Crystal; Space group; System; Method; Remark; Result; expt.
NiAgMn3; Cm, no. 8; -; DFT (LDA); -; "density of states within about 0.2 eV of the Fermi energy 0.987 states/eV per atom; spin polarisation near the Fermi level -1.00 %; maximum atom-resolved spin moment 3.318 μ_B"; -
TiWCo6; Fm-3m, no. 225; -; DFT-PBEsol; -; "density of states within about 0.2 eV of the Fermi energy 0.985 states/eV per atom; G_Hill 157.8 GPa; Young's modulus (Voigt–Reuss–Hill average) 397.8 GPa; elastic stiffness coefficient c11 424.0 GPa; elastic stiffness coefficient c12 203.7 GPa; elastic stiffness coefficient c44 200.7 GPa"; -
MnPt3Ni4; P4/mmm, no. 123; (001) plane strained biaxially by -1%; DFT-HSE06; not the ground state; "density of states within about 0.2 eV of the Fermi energy 0.357 states/eV per atom; spin polarisation near the Fermi level -38.68 %; maximum atom-resolved spin moment 3.928 μ_B"; -
Fe3Pt; P2/m; -; DFT-HSE06; -; "density of states within about 0.2 eV of the Fermi energy 0.322 states/eV per atom; spin polarisation near the Fermi level -30.73 %; maximum atom-resolved spin moment 3.122 μ_B"; Fe3Pt (ordered fcc, Pm-3m): ordered moment 2.7 μB (for Fe)
Y5Cu4Ga; P4/mmm, no. 123; uniaxial [001] strain of +2.4%, laterally clamped; DFT-PBEsol; -; "density of states within about 0.2 eV of the Fermi energy 0.646 states/eV per atom; σ_uniaxial (tensile > 0) 2.952 GPa"; -
SrZrSb; I4/mmm; +1.2% biaxial strain in the (001) plane; DFT-PBEsol; -; "density of states within about 0.2 eV of the Fermi energy 0.985 states/eV per atom; energy difference ΔE with respect to the unstrained lattice 2.608 meV per atom; half-trace of the in-plane stress tensor (compression negative) 1.159 GPa"; -
VRuGa; P6_3/mmc, no. 194; -; r²SCAN+rVV10; -; density of states within about 0.2 eV of the Fermi energy 0.652 states/eV per atom; -
In2SiO; I-42d, no. 122; -; BEEF-vdW; -; density of states within about 0.2 eV of the Fermi energy 0.128 states/eV per atom; -
CaNi3Si2; P6/mmm, no. 191; -; rMS-RPBEl; -; density of states within about 0.2 eV of the Fermi energy 0.607 states/eV per atom; -
ordered Ge1.5Si1.5C2; R3m, no. 160; -; DFT-HSE06; -; density of states within about 0.2 eV of the Fermi energy 0.162 states/eV per atom; -
1T-VTe2; -; -; DFT (LDA); -; "density of states within about 0.2 eV of the Fermi energy 0.843 states/eV per atom; mean carrier speed at the Fermi energy 3.049 10⁵ m/s; maximum atom-resolved spin moment 0.000 μ_B; spin polarisation near the Fermi level -0.66 %"; -
hexagonal Ni3N; -; -; vdW-DF2; -; density of states within about 0.2 eV of the Fermi energy 0.594 states/eV per atom; -
CdTe; P63/mmc; at 4 GPa; vdW-DF2; doubtful; density of states within about 0.2 eV of the Fermi energy 0.452 states/eV per atom; -
Ta3Sn; Pm-3n, no. 223; -; DFT-PBEsol; -; density of states within about 0.2 eV of the Fermi energy 1.157 states/eV per atom; -
B2 RhAl; Pm-3m; -2% biaxial strain in the (110) plane; DFT-r2SCAN; -; "density of states within about 0.2 eV of the Fermi energy 0.265 states/eV per atom; mean carrier speed at the Fermi energy 5.756 10⁵ m/s; energy difference ΔE with respect to the unstrained lattice 14.89 meV per atom; half-trace of the in-plane stress tensor (compression negative) -9.268 GPa"; -
ZrNb2WC4; C2/m; -; r²SCAN+D3(BJ)+SOC; -; density of states within about 0.2 eV of the Fermi energy 0.375 states/eV per atom; -